Computed values

Within r2SCAN, the (112) surface of RhVO4 in Cmcm (ending in half a plane of O over half a plane of O and O) is found to have a workfunction of 6.7 eV.

Within r2SCAN, the (10-10) surface of Nb2NiAl3 in P63/mmc (ending in Nb2Al over 2 Al) is found to have a workfunction of 4.1 eV.

Within r2SCAN, the (100) surface of C15 ScAl2 in Fd-3m (ending in half a plane of Sc over 2 Al) is found to have a workfunction of 3.6 eV.

A Bi vacancy in α-bismuth tetratitanate was studied in r2SCAN with HSE06 band edges, where its transition level ε(+1/−3) measured from the VBM equals 1.24 eV and its transition level ε(+1/−3) measured down from the CBM equals 2.36 eV.

Within r2SCAN, the (103) surface of tetragonal Bi₂O₂Se (bismuth oxyselenide) in I4/mmm (top layer O, then Bi, from the bulk band edges) is found to have an ionization energy of 5.0 eV. In experiments on Bi2O2Se (I4/mmm), the ionisation energy is 5.1 eV (n-type, valence band level).

F on Te's site in CdBeTe2 in I-42d was studied in r2SCAN+rVV10 with HSE06 band edges, where its transition level ε(+1/−1) measured from the VBM equals 1.09 eV, its transition level ε(+1/−1) measured down from the CBM equals 1.64 eV, its transition level ε(−1/−3) measured from the VBM equals 2.53 eV and its transition level ε(−1/−3) measured down from the CBM equals 0.20 eV.

Al at the Si position in tetragonal GeSiS₄ in I4̄ was studied in DD-RSH-CAM (remark: further charges may be stable), where its transition level ε(+1/−1) measured from the VBM equals 0.97 eV and its transition level ε(+1/−1) measured down from the CBM equals 3.37 eV.

Cl at the O position in 3R-copper aluminum oxide (in the growth that favours it most) was studied in r2SCAN with HSE06 band edges, where its E_form (EF at midgap) equals 4.68 eV.

orthorhombic TaGa₂ (001) in Cmcm (top layer TaGa₂, then TaGa₂) was studied in r2SCAN, where its mean in-plane tensile surface stress equals 1.7 N/m.

C40 tantalum disilicide (101̄0) (top layer a half-occupied layer of Si, then Ta and, on the other side, top layer a half-occupied layer of Si, then Si) was studied in r2SCAN, where its avg. surface energy γs equals 2.29 J m⁻² and its mean direction-averaged surface stress (tensile positive) equals 1.5 N/m.

Se at the Sb position in half-Heusler TmPtSb (in the growth that favours it most) was studied in r2SCAN with HSE06 band edges, where its E_form (EF at midgap) equals 1.88 eV.

Within r2SCAN with HSE06 band edges, a Ca vacancy in orthorhombic CaMgSi (calcium magnesium silicide) in Pnma (in the growth that favours it most) is found to have an E_form (EF at midgap) of 1.31 eV.

Within r2SCAN with HSE06 band edges, Sr vacancy in SrCu2GeS4 in P3221 (in the growth that favours it most) (remark: further charges may be stable) is found to have an E_form (EF at midgap) of 0.59 eV.

Within r2SCAN, vacancy-mediated Ge diffusion on the Al sublattice in rhombohedral Al₂O₃ (alumina) in R3̄c (corundum, -2 charge state) is found to have a migration barrier in the (0 0 1) plane of 2.31 eV, a highest saddle-point energy for solute jumps of 2.31 eV and an upper bound to the energy barrier for migration in three dimensions of 2.54 eV.

Within r2SCAN with HSE06 band edges, interstitial N in zinc-blende GaN in F-43m is found to have a number of unpaired electrons in the +2 charge state of 1, a number of unpaired electrons in the +1 charge state of 2, a number of unpaired electrons in the 0 charge state of 1 and a number of unpaired electrons in the -1 charge state of 0.00.

A vacancy of P next to interstitial H in zinc-blende GaP in F-43m was studied in HSE06 (remark: v_P–H_i(-2) can rearrange into a lower defect; v_P–H_i can rearrange into a lower defect), where its transition level ε(−1/−2) measured from the VBM equals 1.68 eV and its transition level ε(−1/−2) measured down from the CBM equals 0.56 eV.

The Hf self-interstitial in monoclinic Hf₃O₃N₂ in Cm was studied in r2SCAN with HSE06 band edges, where its number of unpaired electrons in the -4 charge state equals 0.00.

Within PBE0, a complex of Ga at the Si position and Al at the Si position in alpha-quartz silica (remark: the host may rearrange around Al_Si–Ga_Si(+1)) is found to have a binding energy ((Al_Si–Ga_Si)⁺¹ formed from Al_Si⁺¹ + Ga_Si⁰, isolated defects minus complex) of 0.77 eV.

Within r2SCAN, the (110) surface of Nd2NCl3 in Pbcn (ending in half a plane of Cl over Cl) (remark: 4f levels left out) is found to have an E_CBM − ESS (lowest unoccupied surface state) of 0.11 eV and a mean in-plane tensile surface stress of 0.3 N/m.

The In self-interstitial in orthorhombic BaIn₂Se₄ in Fddd was studied in r2SCAN+rVV10 with HSE06 band edges (remark: further charges may be stable), where its emission linewidth at 300 K for electron capture by the +3 charge state equals 0.56 eV.

Within r2SCAN with HSE06 band edges, Al at the Ge position in triclinic CaGeO₃ (calcium metagermanate) in P1̄ (site 2i at 0.48 0.44 0.81) (remark: further charges may be stable) is found to have an E_ZPL (electron capture, initial charge 0) of 3.90 eV, a lattice relaxation energy for electron capture by the 0 charge state of 1.36 eV, a mean phonon energy ħω for electron capture at q = 0 of 56 meV, a lower limit of the Huang-Rhys parameter for electron capture at q = 0 of 24.5, a classical CC-diagram barrier to nonradiative electron trapping by a defect of charge 0 of 1.18 eV and a free-to-bound emission peak (radiative electron capture, initial q = 0) of 2.54 eV.

The (011̄2) surface of rhodochrosite (manganese carbonate) in R3̄c (top layer a half-occupied layer of CO, then O) was studied in r2SCAN+U, where its m_loc of the uppermost Mn sites equals 4.21 μ_B.

C at the N position in monoclinic InAl₇N₈ in Cm (site 2a at 0.28 0 0.67) was studied in r2SCAN with HSE06 band edges, where its emission linewidth at 300 K for electron capture by the 0 charge state equals 0.60 eV.

Within r2SCAN with HSE06 band edges, Zr at the Ho position in trigonal Li₃HoSb₂ in P3̄m1 is found to have a non-4f unpaired-electron count for net charge 0 of 1.